Calculated properties

TiNbAl6 (P4/mmm, #123) by DFT (LDA) (remark: doubtful: it includes the strain energy of another functional's geometry) → energy of mixing from TiAl3 and NbAl3 in the Pm-3m structure -0.426 meV/atom